{"compound": "Sr4RhAg3", "space_group": "R-3m, rhombohedral", "method": "PET-MAD-S 1.6 (machine-learned potential)", "remark": "without LO-TO splitting", "top zone-centre optical mode [cm-1]": 133}
{"compound": "Pt3SnSb2", "space_group": "Cmcm, orthorhombic", "method": "DFT (r2SCAN)", "mass density [g cm⁻³]": 12.71, "average nearest-neighbour interatomic distance [Å]": 2.756, "unit-cell edge length a [Å]": 12.52, "cell length b [Å]": 7.191, "c [Å]": 5.502, "average distance from the Sn site to its 6 nearest neighbors [Å]": 2.777}
{"compound": "K2PbCd2Te4", "space_group": "C2/m, monoclinic", "method": "hybrid DFT (HSE06)", "mass density [g cm⁻³]": 5.199, "average nearest-neighbour interatomic distance [Å]": 3.051, "unit-cell edge length a [Å]": 17.29, "cell length b [Å]": 4.630, "c [Å]": 8.648, "lattice parameter β (conventional cell) [°]": 109.7}
{"compound": "L12-ordered CoPt3", "method": "PBEsol+DMFT", "largest lasting magnetic moment of any d shell in the paramagnetic regime [Bohr magnetons]": 1.741, "maximum short-time (τ = 0) d-shell moment [Bohr magnetons]": 1.968}
{"compound": "Mg3Zn3S4Se2", "space_group": "P3m1, trigonal", "method": "DFT (r2SCAN)", "electron band mass [mₑ]": 0.21}
{"compound": "Cu2TiS3", "space_group": "Cc", "method": "DFT (PBEsol)", "mean atomic volume [Å³ per atom]": 18.1}
{"compound": "Mo3WS12", "space_group": "Cm, monoclinic", "method": "hybrid DFT (HSE06)", "computed Eg (direct) [eV]": 1.381, "median optical excitation energy [eV]": 4.006}
{"compound": "Au7Si2", "space_group": "P-3m1, trigonal", "method": "DFT (PBEsol)", "ΔHf [eV atom⁻¹]": 0.08}